Computed values

At the vdW-DF-C09 level, Sn3GeO8 (Immm) (+0.5% isotropic strain within the (100) plane) shows an electron effective mass m* of 0.17 m_0.
According to GGA-PBEsol, SnSiO4 (I41md) has an electron effective mass m* of 0.28 m_0.
According to GGA-PBEsol, GeSnO4 (P312) has an electron effective mass m* of 0.45 m_0.
At the GGA-PBE level, Li2AgAlN2 (Pmn21) shows an electron effective mass m* of 0.32 m_0.
According to LDA+U, Ti2N2O (Cmc21) (uniaxially strained by +2% along [100]) (remark: doubtful: the k-points may have missed a band edge, or a crossing of bands) has an electron effective mass m* of 0.93 m_0.
At the PW91 level, a two-dimensional structure of ZrSe2 shows an electron effective mass m* of 0.38 m_0.
At the r²SCAN level, GeSi5 (Pmma) (remark: doubtful) shows an electron effective mass m* of 0.26 m_0.
At the GFN1-xTB (tight binding) level, AlB3N3P (Pmm2) shows an electron effective mass m* of 0.74 m_0.
At the GGA-PBE level, Li2TaSbO6 (P4/m) shows an electron effective mass m* of 0.35 m_0.
According to GGA-PBE, cubic perovskite YAlO3 has an electron effective mass m* of 0.47 m_0.
At the GGA-PBEsol level, Y2ScGaN4 (R-3m) shows an electron effective mass m* of 0.30 m_0.
According to GGA-PBEsol, BeHgZn2Te4 (C2) (+2.4% biaxial (001) strain at constant perpendicular cell length) has an electron effective mass m* of 0.07 m_0.
According to DFT-LDA, HfPtS4 (P2/m) ([001] axis strained by -4.5%, remaining dimensions unchanged) (remark: doubtful) has an electron effective mass m* of 0.39 m_0.
According to r²SCAN, ZrTiO4 (Cmmm) (+2% biaxial (001) strain at constant perpendicular cell length) (remark: doubtful) has an electron effective mass m* of 0.97 m_0.
At the GGA-PBE level, ZrTi5N4O6 (Cm) (+0.5% isotropic strain within the (001) plane) shows an electron effective mass m* of 1.29 m_0.
At the LAK level, MgZr2O5 (Cmcm) shows an electron effective mass m* of 1.62 m_0.
At the GGA-PBEsol level, ZrS2 (P21/c) (-0.8% biaxial strain in the (010) plane) shows an electron effective mass m* of 0.57 m_0.
At the r²SCAN level, defect chalcopyrite HgGa2Se4 (-2% isotropic strain within the (110) plane) shows an electron effective mass m* of 0.14 m_0.
According to GGA-PBEsol, GaAl4N5 (R3m) has an electron effective mass m* of 0.38 m_0.
At the GGA-PBEsol level, In5AlP6 (P-4m2) shows an electron effective mass m* of 0.08 m_0.
At the GGA-PBE level, AlAs shows an electron effective mass m* of 0.33 m_0. When AlAs (F-43m) is measured, the electron mass is 0.35 m_e (zincblende, 300 K).
According to GGA-PBEsol, NaLiB2F8 (Amm2) (+1% biaxial (010) strain at constant perpendicular cell length) has an electron effective mass m* of 0.67 m_0.
According to GGA-PBE, jadeite (NaAlSi2O6) (+1.5% isotropic strain within the (001) plane) has an electron effective mass m* of 0.42 m_0.
At the GLLB-SC level, GeSiO4 (C2221) (+1% uniaxial strain along [001]) shows an electron effective mass m* of 0.59 m_0.
According to GLLB-SC, tetragonal HfO2 has an electron effective mass m* of 0.97 m_0.
According to BLYP, SiGe5N8 (Pm) (-0.75% isotropic strain within the (010) plane) has an electron effective mass m* of 0.31 m_0.
At the r²SCAN level, Cd2SnGeO6 (R3) shows an electron effective mass m* of 0.19 m_0.
According to GGA-PBEsol, wurtzite MgTe (P63mc) (-1.5% biaxial strain in the (10-10) plane) has an electron effective mass m* of 0.17 m_0.
At the GGA-PBEsol level, Ag8O3S (P-42m) (remark: doubtful: the gap is so narrow that the bands may be inverted) shows an electron effective mass m* of 0.45 m_0.
At the optB88-vdW level, Zn2InAl3O8 (Cm) shows an electron effective mass m* of 0.29 m_0.
At the rev-vdW-DF2 level, AlB7P8 (Fmm2) shows an electron effective mass m* of 0.30 m_0.
At the GGA-PBEsol level, In3AlO6 (R3) (+1.6% biaxial strain in the (0001) plane) shows an electron effective mass m* of 0.19 m_0.